When a vacuum-separated ZrO2 (101) slab containing 5 cation planes and constructed from the tetragonal structure (space group P42/nmc) (indexed with a = 3.6 Å, b = 3.6 Å, c = 5.2 Å, 1 × (O → 2 F) per 45 Å² surface cell on each side) is calculated with r²SCAN+rVV10 (remark: not checked against measurements), the surface energy (mean of both faces, relative to the crystal and free HF and H2O at 0 K) is 0.55 J/m², the energy relative to the bulk monoclinic (P21/c) phase and free HF and H2O at 0 K is 217.9 meV per cation, the energy of the crystal that it was cut from relative to the bulk monoclinic (P21/c) phase is 60.9 meV per cation, the energy change from the bare film (per O replaced by 2 F, taking up HF and giving off H2O, negative if favorable) is -2.576 eV, the magnitude of the difference between its faces' vacuum levels is 0.00 eV and the change in ionisation energy from the bare film (from the bulk band edge, mean of both faces) is 0.79 eV.
When a free-standing (100) film of 6 cation layers cut from monoclinic (P21/c) Hf0.5Zr0.5O2 (Hf and Zr in alternate planes, with 1 NH3 taken up on each face per 27 Å² cell) is calculated with HSE06 on r²SCAN+rVV10 geometries (remark: not checked against measurements), the surface energy (mean of both faces, relative to the crystal and free NH3 at 0 K) is 0.91 J/m², the energy relative to the bulk monoclinic (P21/c) phase and free NH3 at 0 K is 259.7 meV per cation and the energy change from the bare film (per NH3 taken up, negative if favorable) is -1.378 eV.
When a free-standing (101) film of 6 cation layers cut from rutile (P42/mnm) TiO2 (2×1 cell, with 2 × (O added as a peroxide) on each face per 50 Å² cell) is calculated with r²SCAN+rVV10 (remark: not checked against measurements), the surface energy (mean of both faces, relative to the crystal and free O2 at 0 K) is 1.59 J/m², the energy change from the bare film (per O added as a peroxide, taking up O2, negative if favorable) is 0.204 eV, the magnitude of the difference between its faces' vacuum levels is 0.00 eV and the change in ionisation energy from the bare film (from the bulk band edge, mean of both faces) is 0.48 eV.
When a free-standing (101) film of 5 cation layers cut from tetragonal (P42/nmc) HfO2 (indexed on a 3.6 × 3.6 × 5.2 Å cell, with 2 H2O taken up on each face per 45 Å² cell) is calculated with one-shot HSE06 on r²SCAN+rVV10 orbitals and geometries (remark: the same calculation in r2SCAN+rVV10 missed its lab check; it may have no barrier to the lower form; only metastable), the surface energy (mean of both faces, relative to the crystal and free H2O at 0 K) is 0.23 J/m² and the energy change from the bare film (per H2O taken up, negative if favorable) is -1.355 eV.
When the (111) surface of NiSi2 (fluorite structure, unreconstructed, terrace ending in a whole Si-Ni-Si layer) is calculated with LDA on rescaled PBEsol geometries (remark: not checked against measurements), the surface energy is 1.28 J/m².
When a (111)-oriented surface of HfSi (#62) (outer planes as cut: Si/Si/Hf/Si at depths of 0.0/0.4/1.0/1.2 Å, axes: 6.9 × 3.8 × 5.2 Å) is calculated with rev-vdW-DF2 (remark: not checked against measurements), the surface energy (at mid-range chemical potentials) is 1.96 J/m², the surface energy (Si-poor limit) is 2.09 J/m² and the surface energy (Si-rich limit) is 1.83 J/m².
We ran RPBE//rev-vdW-DF2 on a (211)-oriented surface of VAl3 (#139) (outer planes as cut: Al/Al/Al/V at depths of 0.0/0.4/0.8/1.2 Å, axes: 3.8 × 3.8 × 8.3 Å) (remark: not checked against measurements) and found that its surface energy (at mid-range chemical potentials) is 1.56 J/m².
When a (201)-oriented surface of CoSi (#198) (outer planes as cut: Co/Si/Si/Si at depths of 0.0/0.2/0.4/0.8 Å) is calculated with rev-vdW-DF2 (remark: not checked against measurements), the surface energy (at mid-range chemical potentials) is 2.54 J/m², the surface energy (Si-poor limit) is 2.69 J/m² and the surface energy (Si-rich limit) is 2.38 J/m².
When a free-standing (10-10) film of 9 cation layers cut from α (corundum, R-3c) Al2O3 (indexed on a 4.8 × 4.8 × 13.0 Å cell, bare) is calculated with LDA on r²SCAN+rVV10 geometries (remark: not checked against measurements), the surface energy (mean of both faces) is 2.60 J/m², the energy relative to the bulk α (corundum, R-3c) phase is 555.7 meV per cation and the magnitude of the difference between its faces' vacuum levels is 0.00 eV.
When a wurtzite GaN (10-10) slab model (space group P63mc, 6 cation layers, no substrate) (2×1 supercell, 2 H2O adsorbed on each surface per 33 Å² cell) is calculated with one-shot HSE06 on r²SCAN+rVV10 orbitals and geometries (remark: the same calculation in r2SCAN+rVV10 missed its lab check), the surface energy (mean of both faces, relative to the crystal and free H2O at 0 K) is -0.48 J/m² and the energy change from the bare film (per H2O taken up, negative if favorable) is -2.339 eV.
We ran rev-vdW-DF2 on the (01-11) surface of Ni2Al3 (P-3m1) (outer planes as cut: Al/Al/Ni/Al at depths of 0.0/1.1/1.4/1.9 Å, axes: 4.0 × 4.0 × 4.9 Å) (remark: not checked against measurements) and found that its surface energy (at mid-range chemical potentials) is 2.00 J/m², its surface energy (Al-poor limit) is 2.14 J/m² and its surface energy (Al-rich limit) is 1.86 J/m².
When the (111) surface of IrSi (Pnma) (outer planes as cut: Si/Ir/Si2/Ir at depths of 0.0/0.2/0.3/0.5 Å, axes: 5.6 × 3.3 × 6.3 Å) is calculated with rev-vdW-DF2 (remark: not checked against measurements), the surface energy (at mid-range chemical potentials) is 1.84 J/m², the surface energy (Si-poor limit) is 1.98 J/m² and the surface energy (Si-rich limit) is 1.70 J/m².
We ran r²SCAN+rVV10 on rescaled PBEsol geometries on the (5 5 -1) surface of Cu (Fm-3m) (unreconstructed, vicinal to (110)) (remark: not checked against measurements) and found that its surface energy is 2.08 J/m².
We ran r²SCAN+rVV10//rev-vdW-DF2 on the (001) surface of ZrAl3 (I4/mmm) (outer planes as cut: Al2/Zr/Al/Al2 at depths of 0.0/2.1/2.2/4.3 Å, axes: 4.0 × 4.0 × 17.3 Å) (remark: not checked against measurements) and found that its surface energy (at mid-range chemical potentials) is 1.75 J/m².